NaSi2BO6 (#5) by DD-r2SCANH => calculated band gap 10.07 eV